Relaxed structures from a DFT study of Ni on Si's site at the C core of the Lomer edge dislocation in SiC (F-43m)

They can include metastable forms and reference structures, such as a clean host or a free molecule. Learned potentials proposed many of the starting structures, and made any amorphous part.

The defect in the dipole's cell (C280NiSi279, charge -1, net moment 1 μB), relaxed in r2SCAN:
560
Lattice="15.3561 -15.482 -1.5404 15.3562 15.482 1.5401 0 0 12.3218" pbc="T T T"
Si 15.291 -13.816 0.004
C 16.96 -12.723 0.003
C 13.904 -12.638 0.005
Si 15.746 -9.394 0.003
Si 18.826 -9.443 0.001
Si 12.742 -9.314 0.007
Si 9.734 -9.204 0
C 20.432 -8.355 0
C 14.281 -8.255 0.003
C 17.315 -8.302 0.001
C 8.191 -8.189 -0.001
C 11.275 -8.199 0.001
Si 6.649 -5.16 -0.001
Si 9.726 -5.16 0
Si 12.735 -5.069 0.001
Si 15.732 -4.987 0.001
Si 18.82 -4.95 -0.001
Si 21.965 -4.883 -0.001
Si 25.118 -4.884 0
C 8.186 -4.173 0
C 5.177 -4.057 0
C 11.196 -4.055 0.001
C 14.164 -3.903 0.001
C 17.214 -3.86 0
C 20.337 -3.797 -0.003
C 26.746 -3.8 0.001
C 23.538 -3.702 -0.002
Si 7.033 -1.037 0
Si 9.334 -1.036 0
Si 4.167 -0.676 0.001
Si 12.197 -0.675 0.001
Si 1.106 -0.581 0.004
Si 15.248 -0.582 0
Si 18.346 -0.516 0
Si 28.692 -0.505 0.015
Si 21.508 -0.376 -0.014
Si 25.457 -0.384 0.012
Ni 24.995 1.98 1.436
C 15.056 -14.905 1.543
Si 14.067 -11.552 1.548
Si 17.118 -11.63 1.542
C 18.759 -10.56 1.542
C 15.667 -10.483 1.544
Si 8.189 -7.182 1.54
Si 11.274 -7.184 1.543
Si 14.289 -7.191 1.545
Si 17.325 -7.192 1.542
Si 20.435 -7.206 1.54
Si 23.543 -7.211 1.54
C 6.642 -6.173 1.54
C 9.735 -6.171 1.541
C 12.779 -6.113 1.543
C 15.79 -6.078 1.542
C 18.867 -6.076 1.54
C 21.987 -6.041 1.54
Si 8.185 -3.172 1.54
Si 5.247 -3.015 1.54
Si 11.123 -3.014 1.541
Si 14.04 -2.82 1.541
Si 17.096 -2.759 1.54
Si 20.255 -2.671 1.538
Si 26.817 -2.673 1.543
Si 23.539 -2.545 1.54
C 6.768 -2.046 1.54
C 9.601 -2.045 1.54
C 3.924 -1.758 1.541
C 12.444 -1.756 1.541
C 15.463 -1.669 1.54
C 18.556 -1.615 1.539
C 28.513 -1.613 1.547
C 21.76 -1.488 1.533
C 25.297 -1.512 1.544
Si 6.227 1.435 1.541
Si 10.143 1.436 1.541
Si 3.036 1.598 1.542
Si 13.335 1.598 1.54
Si 16.435 1.662 1.539
Si 19.478 1.755 1.539
Si 22.366 2.053 1.516
C 8.188 2.409 1.541
C 4.774 2.655 1.541
C 11.599 2.655 1.541
C 14.772 2.756 1.54
C 17.839 2.825 1.538
C 20.765 3.027 1.539
C 23.644 3.303 1.501
Si 6.621 5.943 1.541
Si 9.754 5.943 1.541
Si 12.908 6.037 1.541
Si 15.992 6.081 1.54
Si 19.007 6.155 1.538
Si 22.019 6.263 1.535
C 8.188 7.106 1.54
C 11.302 7.125 1.541
C 14.423 7.173 1.541
C 17.463 7.213 1.54
C 20.473 7.268 1.538
Si 18.997 10.409 1.54
Si 12.908 10.53 1.542
Si 15.997 10.492 1.542
C 14.512 11.62 1.544
C 17.565 11.574 1.541
C 12.699 -10.337 1.568
Si 27.588 1.791 1.571
C 26.435 3.183 1.588
Si 15.304 -13.818 3.083
C 16.965 -12.724 3.083
C 13.913 -12.648 3.084
Si 15.747 -9.392 3.084
Si 18.826 -9.442 3.082
Si 12.747 -9.301 3.096
Si 9.732 -9.195 3.087
C 20.432 -8.355 3.081
C 17.315 -8.302 3.083
C 8.188 -8.186 3.083
C 11.275 -8.194 3.089
C 14.285 -8.249 3.092
Si 6.648 -5.16 3.079
Si 9.725 -5.159 3.081
Si 12.735 -5.068 3.083
Si 15.733 -4.986 3.083
Si 18.821 -4.95 3.081
Si 21.966 -4.883 3.081
Si 25.119 -4.884 3.081
C 8.186 -4.173 3.08
C 5.177 -4.056 3.08
C 11.196 -4.054 3.081
C 14.164 -3.903 3.082
C 17.215 -3.86 3.081
C 20.338 -3.796 3.079
C 26.746 -3.801 3.083
C 23.539 -3.703 3.081
Si 7.034 -1.037 3.08
Si 9.335 -1.036 3.08
Si 4.17 -0.676 3.081
Si 12.199 -0.675 3.081
Si 1.113 -0.581 3.082
Si 15.253 -0.581 3.08
Si 18.358 -0.516 3.077
Si 28.712 -0.51 3.086
Si 21.544 -0.37 3.075
Si 25.502 -0.366 3.071
C 5.892 0.377 3.081
C 10.478 0.378 3.081
C 2.792 0.515 3.082
C 13.578 0.516 3.08
C 16.668 0.575 3.08
C 19.765 0.666 3.077
C 27.307 0.674 3.095
C 22.737 1.036 3.078
C 24.307 0.995 3.124
Si 8.188 3.576 3.081
Si 4.904 3.761 3.081
Si 11.472 3.76 3.081
Si 14.617 3.848 3.08
Si 17.675 3.913 3.077
Si 20.638 4.084 3.068
Si 26.497 4.137 3.104
Si 23.6 4.261 3.053
C 6.596 4.781 3.081
C 9.781 4.781 3.081
C 12.977 4.919 3.081
C 16.078 4.988 3.08
C 19.074 5.099 3.076
C 22.046 5.248 3.065
C 25.088 5.298 3.094
Si 11.297 8.275 3.081
Si 14.409 8.286 3.081
Si 17.449 8.282 3.079
Si 20.466 8.29 3.077
C 9.742 9.44 3.081
C 12.866 9.401 3.082
C 15.946 9.397 3.081
C 18.958 9.361 3.079
Si 14.623 12.726 3.084
Si 17.684 12.661 3.081
C 16.258 13.811 3.083
C 15.062 -14.906 4.624
Si 14.068 -11.562 4.625
Si 17.118 -11.631 4.623
C 18.758 -10.561 4.622
C 15.662 -10.487 4.624
C 12.676 -10.368 4.629
Si 8.186 -7.179 4.621
Si 11.273 -7.179 4.626
Si 14.29 -7.188 4.628
Si 17.325 -7.191 4.623
Si 20.435 -7.206 4.621
Si 23.544 -7.211 4.621
C 6.64 -6.172 4.62
C 9.733 -6.169 4.623
C 12.779 -6.11 4.625
C 15.79 -6.076 4.625
C 18.867 -6.076 4.621
C 21.988 -6.041 4.621
Si 8.186 -3.171 4.62
Si 5.248 -3.015 4.62
Si 11.124 -3.013 4.621
Si 14.042 -2.818 4.621
Si 17.1 -2.757 4.62
Si 20.261 -2.67 4.619
Si 26.827 -2.674 4.625
Si 23.55 -2.542 4.621
C 6.769 -2.046 4.621
C 9.602 -2.045 4.621
C 3.926 -1.758 4.621
C 12.445 -1.755 4.621
C 15.466 -1.668 4.62
C 18.562 -1.613 4.619
C 28.523 -1.614 4.625
C 21.774 -1.49 4.618
C 25.318 -1.502 4.626
Si 6.229 1.435 4.621
Si 10.142 1.436 4.621
Si 3.041 1.598 4.622
Si 13.332 1.598 4.621
Si 16.425 1.661 4.619
Si 19.45 1.754 4.616
Si 27.638 1.762 4.626
Si 22.267 2.08 4.599
Si 24.838 2.071 4.581
C 8.188 2.409 4.621
C 4.776 2.655 4.622
C 11.598 2.655 4.621
C 14.767 2.756 4.621
C 17.823 2.827 4.619
C 20.711 3.043 4.616
C 26.387 3.057 4.629
C 23.555 3.317 4.605
Si 6.622 5.943 4.621
Si 9.754 5.943 4.621
Si 12.907 6.037 4.621
Si 15.992 6.081 4.619
Si 19.006 6.155 4.615
Si 22.019 6.261 4.609
C 8.188 7.106 4.621
C 11.301 7.125 4.621
C 14.423 7.173 4.621
C 17.463 7.213 4.619
C 20.473 7.266 4.614
Si 18.997 10.409 4.619
Si 12.908 10.53 4.623
Si 15.998 10.492 4.621
C 14.513 11.62 4.622
C 17.566 11.574 4.621
C 22.736 1.064 6.149
Si 23.552 4.278 6.147
Si 15.306 -13.82 6.164
C 13.912 -12.651 6.166
C 16.964 -12.724 6.163
Si 15.743 -9.396 6.164
Si 18.824 -9.443 6.162
Si 12.733 -9.318 6.168
Si 9.728 -9.207 6.161
C 20.43 -8.356 6.161
C 14.274 -8.26 6.165
C 17.311 -8.304 6.162
C 8.187 -8.191 6.16
C 11.269 -8.202 6.163
Si 6.647 -5.159 6.16
Si 9.725 -5.156 6.161
Si 12.735 -5.065 6.163
Si 15.734 -4.984 6.163
Si 18.822 -4.949 6.161
Si 21.968 -4.883 6.161
Si 25.122 -4.885 6.162
C 8.185 -4.171 6.161
C 5.176 -4.056 6.161
C 11.196 -4.052 6.162
C 14.166 -3.901 6.162
C 17.217 -3.858 6.161
C 20.34 -3.795 6.16
C 26.75 -3.801 6.165
C 23.544 -3.702 6.161
Si 7.035 -1.037 6.161
Si 9.336 -1.036 6.161
Si 4.172 -0.677 6.162
Si 12.199 -0.675 6.161
Si 1.118 -0.583 6.163
Si 15.254 -0.582 6.161
Si 18.361 -0.517 6.159
Si 28.724 -0.516 6.165
Si 21.56 -0.367 6.153
Si 25.531 -0.369 6.156
C 5.894 0.378 6.162
C 10.478 0.378 6.161
C 2.794 0.515 6.163
C 13.578 0.516 6.161
C 16.668 0.576 6.16
C 19.766 0.67 6.158
C 27.322 0.672 6.169
C 24.366 1.068 6.16
Si 8.187 3.576 6.161
Si 4.904 3.761 6.162
Si 11.47 3.76 6.161
Si 14.613 3.849 6.161
Si 17.665 3.915 6.159
Si 20.618 4.094 6.154
Si 26.476 4.099 6.166
C 6.595 4.781 6.162
C 9.78 4.78 6.161
C 12.974 4.919 6.161
C 16.072 4.99 6.16
C 19.061 5.104 6.158
C 22.021 5.264 6.154
C 25.075 5.274 6.162
Si 11.297 8.275 6.162
Si 14.409 8.286 6.161
Si 17.448 8.283 6.159
Si 20.465 8.29 6.155
C 9.743 9.44 6.162
C 12.866 9.401 6.162
C 15.945 9.397 6.161
C 18.957 9.361 6.158
Si 14.629 12.723 6.163
Si 17.686 12.66 6.161
C 16.263 13.811 6.163
C 15.06 -14.906 7.705
Si 14.063 -11.564 7.708
Si 17.115 -11.632 7.704
C 18.756 -10.562 7.703
C 15.659 -10.488 7.705
C 12.671 -10.372 7.708
Si 8.187 -7.179 7.698
Si 11.273 -7.179 7.7
Si 14.288 -7.19 7.702
Si 17.324 -7.192 7.702
Si 20.434 -7.207 7.701
Si 23.544 -7.212 7.701
C 6.639 -6.172 7.699
C 9.733 -6.169 7.7
C 12.779 -6.11 7.701
C 15.789 -6.077 7.701
C 18.866 -6.077 7.7
C 21.988 -6.042 7.7
Si 8.185 -3.171 7.702
Si 5.248 -3.015 7.701
Si 11.123 -3.013 7.702
Si 14.042 -2.818 7.702
Si 17.099 -2.757 7.701
Si 20.26 -2.668 7.698
Si 26.827 -2.671 7.703
Si 23.547 -2.542 7.7
C 6.769 -2.046 7.702
C 9.602 -2.045 7.702
C 3.926 -1.758 7.702
C 12.445 -1.755 7.702
C 15.466 -1.668 7.701
C 18.562 -1.613 7.7
C 28.524 -1.613 7.707
C 21.774 -1.485 7.696
C 25.313 -1.488 7.701
Si 6.229 1.435 7.702
Si 10.142 1.436 7.702
Si 3.041 1.598 7.703
Si 13.331 1.598 7.701
Si 16.423 1.661 7.7
Si 19.446 1.755 7.698
Si 27.641 1.758 7.709
Si 22.262 2.082 7.689
Si 24.835 2.082 7.699
C 8.187 2.409 7.702
C 4.776 2.655 7.702
C 11.597 2.655 7.702
C 14.765 2.756 7.701
C 17.819 2.828 7.7
C 20.706 3.045 7.696
C 26.386 3.052 7.711
C 23.547 3.321 7.692
Si 6.62 5.943 7.702
Si 9.754 5.943 7.702
Si 12.906 6.037 7.702
Si 15.988 6.082 7.701
Si 18.998 6.16 7.698
Si 22.008 6.269 7.695
C 8.187 7.106 7.702
C 11.301 7.124 7.702
C 14.421 7.174 7.702
C 17.458 7.216 7.7
C 20.465 7.272 7.697
Si 18.997 10.408 7.7
Si 12.911 10.528 7.704
Si 15.999 10.491 7.702
C 14.515 11.619 7.704
C 17.566 11.574 7.701
Si 15.296 -13.819 9.247
C 13.903 -12.651 9.249
C 16.96 -12.725 9.244
Si 15.744 -9.394 9.244
Si 18.825 -9.443 9.243
Si 12.74 -9.31 9.242
Si 9.732 -9.196 9.235
C 20.431 -8.356 9.241
C 14.28 -8.254 9.24
C 17.313 -8.303 9.242
C 8.188 -8.186 9.236
C 11.274 -8.195 9.236
Si 6.648 -5.16 9.241
Si 9.725 -5.159 9.241
Si 12.735 -5.068 9.242
Si 15.732 -4.987 9.242
Si 18.82 -4.951 9.239
Si 21.966 -4.884 9.239
Si 25.121 -4.885 9.241
C 8.186 -4.173 9.241
C 5.176 -4.057 9.241
C 11.196 -4.054 9.242
C 14.164 -3.903 9.242
C 17.215 -3.86 9.241
C 20.337 -3.797 9.237
C 26.748 -3.801 9.241
C 23.541 -3.703 9.239
Si 7.034 -1.037 9.242
Si 9.335 -1.036 9.242
Si 4.171 -0.677 9.243
Si 12.198 -0.675 9.242
Si 1.117 -0.582 9.244
Si 15.252 -0.582 9.242
Si 18.359 -0.517 9.24
Si 28.721 -0.514 9.249
Si 21.555 -0.369 9.238
Si 25.528 -0.37 9.245
C 5.892 0.377 9.242
C 10.477 0.378 9.242
C 2.793 0.515 9.243
C 13.577 0.516 9.242
C 16.666 0.576 9.241
C 19.763 0.67 9.239
C 22.731 1.062 9.229
C 24.361 1.065 9.234
Si 8.186 3.576 9.242
Si 4.902 3.761 9.243
Si 11.469 3.76 9.242
Si 14.611 3.849 9.241
Si 17.662 3.916 9.24
Si 20.612 4.098 9.237
Si 23.547 4.28 9.236
C 6.594 4.78 9.242
C 9.779 4.78 9.242
C 12.973 4.919 9.242
C 16.07 4.991 9.241
C 19.056 5.107 9.238
C 22.017 5.267 9.236
C 25.071 5.273 9.241
Si 11.298 8.274 9.242
Si 14.409 8.285 9.243
Si 17.447 8.283 9.242
Si 20.463 8.292 9.24
C 9.743 9.439 9.242
C 12.867 9.4 9.243
C 15.945 9.397 9.243
C 18.956 9.362 9.241
Si 14.63 12.723 9.245
Si 17.687 12.66 9.242
C 16.263 13.811 9.244
C 27.318 0.673 9.252
Si 26.469 4.096 9.258
C 15.045 -14.905 10.787
Si 14.063 -11.556 10.786
Si 17.115 -11.631 10.785
C 18.757 -10.561 10.783
C 15.663 -10.485 10.784
C 12.687 -10.351 10.775
Si 8.189 -7.182 10.78
Si 11.274 -7.184 10.782
Si 14.288 -7.192 10.783
Si 17.324 -7.192 10.782
Si 20.434 -7.206 10.781
Si 23.543 -7.211 10.781
C 6.641 -6.173 10.781
C 9.735 -6.172 10.781
C 12.779 -6.113 10.782
C 15.789 -6.078 10.782
C 18.867 -6.077 10.781
C 21.987 -6.041 10.78
Si 8.185 -3.172 10.782
Si 5.247 -3.015 10.782
Si 11.123 -3.014 10.782
Si 14.04 -2.82 10.782
Si 17.096 -2.759 10.781
Si 20.255 -2.674 10.776
Si 26.823 -2.673 10.782
Si 23.54 -2.545 10.778
C 6.768 -2.046 10.782
C 9.601 -2.045 10.782
C 3.925 -1.758 10.783
C 12.444 -1.756 10.782
C 15.463 -1.669 10.782
C 18.557 -1.614 10.78
C 28.515 -1.609 10.791
C 21.764 -1.495 10.773
C 25.309 -1.504 10.774
Si 6.227 1.435 10.783
Si 10.141 1.436 10.782
Si 3.037 1.598 10.784
Si 13.329 1.598 10.782
Si 16.419 1.662 10.781
Si 19.439 1.755 10.78
Si 27.622 1.761 10.799
Si 22.242 2.082 10.768
Si 24.811 2.066 10.814
C 8.186 2.409 10.782
C 4.774 2.655 10.783
C 11.596 2.655 10.782
C 14.764 2.757 10.781
C 17.816 2.828 10.78
C 20.695 3.049 10.774
C 26.367 3.052 10.804
C 23.536 3.316 10.769
Si 6.62 5.943 10.782
Si 9.754 5.943 10.782
Si 12.907 6.037 10.783
Si 15.99 6.081 10.782
Si 19.003 6.156 10.783
Si 22.013 6.268 10.779
C 8.187 7.106 10.782
C 11.301 7.124 10.783
C 14.422 7.173 10.783
C 17.461 7.213 10.782
C 20.468 7.271 10.781
Si 18.997 10.409 10.782
Si 12.91 10.529 10.783
Si 15.998 10.492 10.784
C 14.513 11.621 10.786
C 17.566 11.575 10.783
C 5.89 0.377 12.323
C 10.477 0.378 12.322
C 2.787 0.515 12.324
C 13.575 0.516 12.322
C 16.661 0.575 12.321
C 19.745 0.666 12.319
C 27.273 0.684 12.344
C 22.669 1.034 12.276
C 24.223 0.963 12.263
Si 8.187 3.576 12.323
Si 4.902 3.761 12.323
Si 11.471 3.76 12.322
Si 14.616 3.849 12.322
Si 17.672 3.914 12.322
Si 20.634 4.085 12.326
Si 26.476 4.123 12.345
Si 23.58 4.276 12.309
C 6.595 4.781 12.323
C 9.78 4.78 12.322
C 12.976 4.919 12.323
C 16.076 4.989 12.322
C 19.07 5.1 12.322
C 22.034 5.26 12.319
C 25.081 5.298 12.308
Si 11.297 8.275 12.323
Si 14.409 8.286 12.323
Si 17.448 8.282 12.322
Si 20.465 8.291 12.321
C 9.743 9.44 12.322
C 12.866 9.401 12.323
C 15.945 9.397 12.323
C 18.957 9.361 12.322
Si 14.624 12.727 12.328
Si 17.684 12.661 12.324
C 16.259 13.812 12.325
